First-principles data

Task: estimate the AFQMC on cohesion (against r2SCAN) result for Zn2OS in I-42d.
Answer: correction by AFQMC to the cohesive energy -0.01 eV per atom

Q: What does AFQMC on cohesion (against r2SCAN) give for rhombohedral CaZr(BO3)2 (calcium zirconium borate) in R-3?
A: The correction by AFQMC to the cohesive energy is -0.03 eV per atom.

Task: estimate the AFQMC on cohesion (against r2SCAN) result for Tl2SrAs2O7 in R-3m.
Answer: correction by AFQMC to the cohesive energy 0.03 eV per atom

Task: estimate the AFQMC on cohesion (against r2SCAN) result for orthorhombic Mg3N4W in Pmn2_1.
Answer: correction by AFQMC to the cohesive energy 0.03 eV per atom

Task: estimate the AFQMC on cohesion (against r2SCAN) result for fergusonite YNbO4 in C2/c.
Answer: correction by AFQMC to the cohesive energy 0.09 eV per atom

Q: What does AFQMC on cohesion (against r2SCAN+rVV10) give for rock-salt AgBr in Fm-3m?
A: The correction by AFQMC to the cohesive energy is -0.12 eV per atom.

Q: What does AFQMC on cohesion (against r2SCAN+rVV10) give for trigonal AgAsMoS in P3m1?
A: The correction by AFQMC to the cohesive energy is 0.12 eV per atom.

Task: estimate the AFQMC on cohesion (against r2SCAN) result for BaAg2O2 in I41/amd.
Answer: correction by AFQMC to the cohesive energy -0.08 eV per atom

Q: What does AFQMC on cohesion (against r2SCAN) give for RaI2 in Fm-3m?
A: The correction by AFQMC to the cohesive energy is 0.09 eV per atom.

Task: estimate the AFQMC on cohesion (against r2SCAN) result for monoclinic BeCN2 in Cc.
Answer: correction by AFQMC to the cohesive energy -0.10 eV per atom

Q: What does AFQMC on cohesion (against r2SCAN) give for orthorhombic BaO6SrZr2 in Imm2?
A: The correction by AFQMC to the cohesive energy is 0.06 eV per atom.

Q: What does AFQMC on cohesion (against r2SCAN) give for orthorhombic AuCuS in Cmcm?
A: The correction by AFQMC to the cohesive energy is -0.09 eV per atom.